DFT results

Q: What does HSE06 give for cubic ordered InSb0.25P0.75 (space group P-43m, No. 215) (remark: doubtful: it includes the strain energy of another functional's geometry)?
A: The energy of mixing from InP and InSb in the F-43m structure is 47.00 meV/atom.

Q: What does HSE06 give for cubic ordered InSb0.75P0.25 (space group P-43m, No. 215) (remark: doubtful: it includes the strain energy of another functional's geometry)?
A: The energy of mixing from InP and InSb in the F-43m structure is 39.07 meV/atom.